[r²SCAN+rVV10] Na2In2GeS6 [Cc]: E(VB) − E(VB−1) = 0.02 eV